Computed values

1. ZnCu (#62): DFT-r2SCAN absorption cross section per unit volume of a small sphere in water from 400 to 700 nm 26 μm²/μm³, absorption cross section per unit volume of a small sphere in water from 700 to 1350 nm 1.0 μm²/μm³
2. AuNi3YB (#191): DFT-r2SCAN absorption cross section per unit volume of a small sphere in water from 400 to 700 nm 19 μm²/μm³, absorption cross section per unit volume of a small sphere in water from 700 to 1350 nm 5.2 μm²/μm³
3. Ni8Ge2B3 (#59): DFT-r2SCAN absorption cross section per unit volume of a small sphere in water from 400 to 700 nm 16 μm²/μm³, absorption cross section per unit volume of a small sphere in water from 700 to 1350 nm 4.0 μm²/μm³
4. MgRh3Al2 (P-3m1): DFT-r2SCAN absorption cross section per unit volume of a small sphere in water from 400 to 700 nm 19 μm²/μm³, absorption cross section per unit volume of a small sphere in water from 700 to 1350 nm 6.5 μm²/μm³
5. Y2Sc2C3 (C2/m): DFT-r2SCAN absorption cross section per unit volume of a small sphere in water from 400 to 700 nm 16 μm²/μm³, absorption cross section per unit volume of a small sphere in water from 700 to 1350 nm 5.5 μm²/μm³
6. Sn4Cu2Ba3 (#12): DFT-r2SCAN absorption cross section per unit volume of a small sphere in water from 400 to 700 nm 16 μm²/μm³, absorption cross section per unit volume of a small sphere in water from 700 to 1350 nm 6.5 μm²/μm³
7. Al3AuSr (#107): DFT-r2SCAN absorption cross section per unit volume of a small sphere in water from 400 to 700 nm 16 μm²/μm³, absorption cross section per unit volume of a small sphere in water from 700 to 1350 nm 6.0 μm²/μm³
8. NiNbZrP (#11): DFT-r2SCAN absorption cross section per unit volume of a small sphere in water from 400 to 700 nm 12 μm²/μm³, absorption cross section per unit volume of a small sphere in water from 700 to 1350 nm 5.5 μm²/μm³